Simulation summary

Sc2Mg2CuAu2Zn (P-4m2) was studied in r²SCAN, where its electrons per atom (filled shells, Zn 3d) equals 10 and its band centre from the Fermi level (filled shells, Zn 3d) equals -7.52 eV. Ni3In (Pm-3m) was studied in r²SCAN, where its elastic constant (C11) equals 232 GPa, its elastic constant (C12) equals 143 GPa and its elastic constant (C44) equals 111 GPa. Within r²SCAN, Al8Rh2Ru (Immm) is found to have a wavelength (dip in reflectance) of 650 nm and a reflectance (dip in reflectance) of 39 %. Within r²SCAN, RhTiGe (Pnma) is found to have a field gradient Vzz (Ge) of 2.52 ×10²¹ V/m², a field gradient's asymmetry (Ge) of 0.12, a quadrupole coupling size (Ge) of 11.9 MHz and a highest NQR line (Ge) of 1.98 MHz. Within r²SCAN, ordered AcMg0.75Cd0.25 (P4/mmm) is found to have a states at the Fermi level of 1.00 per eV per atom. Al6Ru (Cmcm) was studied in r²SCAN, where its absorption of a small sphere in water (400 to 700 nm) equals 8.2 μm²/μm³ and its absorption of a small sphere in water (700 to 1350 nm) equals 3.5 μm²/μm³. Cd2KCs3F9 (P-3m1) was studied in HSE, where its calculated band gap equals 0.0 eV. Pd8SbSe2 (C2/m) was studied in r²SCAN, where its nearest neighbours (Pd–Se) equals 2.46 Å and its nearest neighbours (Pd–Sb) equals 2.74 Å. Mg6Ni2Sn (Immm) was studied in r²SCAN, where its volume equals 19 Å³/atom. Within r²SCAN, Ru2CaGeSi (I4mm) (remark: metallic, and in good metals electrons carry most of the heat) is found to have an electronic thermal conductivity by Wiedemann Franz at 300 K of 32 W/(m K), a bulk over shear modulus of 1.83, a longitudinal sound speed of 5.60 km/s, a transverse sound speed of 3.15 km/s, a mean sound speed of 3.51 km/s, a Debye temperature of 403 K and a minimum lattice thermal conductivity of 0.99 W/(m K). Ti3Ir2Cu (Cmmm) was studied in r²SCAN, where its field gradient Vzz (Cu) equals -3.87 ×10²¹ V/m², its field gradient's asymmetry (Cu) equals 0.19, its quadrupole coupling size (Cu) equals 20.6 MHz and its highest NQR line (Cu) equals 10.4 MHz. ZnBi4O9 (P2/c) was studied in r2SCAN shifted to the HSE06 gap, where its calculated onset above band gap equals 0.01 eV, its onset of direct absorption at 10 per μm equals 2.64 eV, its direct absorption at 589 nm equals 0.00 per μm and its efficiency of an ideal solar cell 0.5 μm thick by direct absorption equals 14.1 %. BiSbTe3 (P21/m) was studied in HSE, where its calculated least direct gap equals 0.92 eV, its calculated band gap with spin-orbit coupling equals 0.31 eV and its calculated least direct gap with spin-orbit coupling equals 0.49 eV. Rb3ScP2O8 (P-3m1) was studied in r²SCAN, where its electron effective mass equals 1.90 m_e. Within HSE, GeS (germanium monosulfide) (Imm2) is found to have a calculated band gap of 0.9 eV. In the lab, GeS (Pnma) shows a band gap of 1.8 eV (300 K). Cu2Pt5Ni2 (C2/m) was studied in r²SCAN, where its states at the Fermi level equals 1.04 per eV per atom. Zr6MoIr5 (Cmmm) was studied in r²SCAN, where its reflectance (450 nm) equals 50 %, its reflectance (550 nm) equals 52 %, its reflectance (633 nm) equals 54 % and its reflectance (650 nm) equals 54 %. Within r²SCAN, PtSrBaO3 (C2/m) is found to have an elastic constant (C44) of 39.4 GPa, an elastic constant (C55) of 43.7 GPa, an elastic constant (C66) of 49.9 GPa, an elastic constant (C15) of 23.0 GPa, an elastic constant (C25) of -0.5 GPa and an elastic constant (C35) of 1.4 GPa. Within r²SCAN, Pt3ZrSc2 (Cmmm) is found to have a colour CIELAB (L*) of 78, a colour CIELAB (a*) of -5, a colour CIELAB (b*) of 45 and a colour CIELAB (C*) of 45. Within r²SCAN, Pd4Ag3CaO12 (Im-3) is found to have a bulk modulus of 195 GPa. Au3Ba3P2 (Cmcm) was studied in HSE, where its calculated band gap with spin-orbit coupling equals 0.00 eV. PdNiTeO6 (P42nm) was studied in r2SCAN+U, where its mean spins with what they induce (Ni) equals 2 μB. Within r2SCAN+rVV10, BiInMg (Pnma) is found to have a permittivity at 633 nm (ε1) of -4.7 and a permittivity at 633 nm (ε2) of 27. CaVO3 (C2/c) was studied in r2SCAN+U, where its largest spin moment within a sphere equals 0.75 μB and its best other order less best altermagnet equals -46 meV per magnetic atom.